orthorhombic Ni2PtPd3Si3 in Amm2 by DFT (LDA) (remark: doubtful: it includes the strain energy of another functional's geometry) => E_mix (ref. PtPdSi and NiPdSi, both Amm2) 29.10 meV/atom